Computed values

GGA-PBEsol gives Y2ZrInO in P4/mmm a N(E) within ~0.4 eV of E_F of 0.675 states/eV per atom.